DD-RSH-CAM run on cubic strontium titanium trioxide (Pm-3m, No. 221), Ce_{Sr} finished: shortest Ce–O bond length, q = +2 = 2.26 Å, off-centre displacement of the Ce atom at charge +2 = 0.33 Å, shortest Ce–O bond length, q = +1 = 2.59 Å, off-centre displacement of the Ce atom at charge +1 = 0.03 Å
DFT-HSE06 run on bromellite (beryllium monoxide), Ce_{Be} finished: shortest Ce–O bond length, q = -1 = 2.19 Å, off-centre displacement of the Ce atom at charge -1 = 0.24 Å, shortest Ce–O bond length, q = -2 = 2.17 Å, off-centre displacement of the Ce atom at charge -2 = 0.36 Å, shortest Ce–O bond length, q = -3 = 2.18 Å, off-centre displacement of the Ce atom at charge -3 = 0.36 Å
DFT-HSE06 run on ordered Mg0.5Zn0.5O (Pmc21, No. 26), Ce_{Mg}, chemically ordered alloy finished: shortest Ce–O bond length, q = +2 = 2.08 Å, off-centre displacement of the Ce atom at charge +2 = 0.14 Å, shortest Ce–O bond length, q = +1 = 2.22 Å, off-centre displacement of the Ce atom at charge +1 = 0.07 Å